DFT results

Crystal; Symmetry; Case; Method; Remark; Result
Ta7Ni18Pd3; P21/m; (001) surface; RPBE; -; "H adsorption energy (RPBE) -0.18 eV; E_ads of OH (RPBE) -0.82 eV; H adsorption energy minus OH adsorption energy (RPBE) 0.63 eV"
Li5InO4(111) surface; No. 61; -; RPBE; relaxed again to a volume 9% larger than its try's; H adsorption energy (RPBE) -1.28 eV
Hf2Ta13Hg3; Cmm2; (001) surface; RPBE; -; H adsorption energy (RPBE) 0.03 eV
PtBe3(112) surface; No. 139; -; RPBE; -; H adsorption energy (RPBE) -0.54 eV
Ni2PtSi6(101) surface; No. 71; -; RPBE; -; "H adsorption energy (RPBE) -0.22 eV; E_ads of CO (RPBE) -0.05 eV; H adsorption energy minus CO adsorption energy (RPBE) -0.17 eV"
Ta8Nb8InSe6S(001) surface; No. 25; -; RPBE; relaxed again to a c axis 29% longer than its try's; "H adsorption energy (RPBE) 0.10 eV; N adsorption energy (RPBE) -1.15 eV; RPBE adsorption energy difference E_ads(H) − E_ads(N) 1.25 eV"
Pt7Te13(0001) surface; No. 143; -; RPBE; -; H adsorption energy (RPBE) 0.00 eV
Co3CuGa4(10-11) surface; No. 146; -; RPBE; -; H adsorption energy (RPBE) -0.20 eV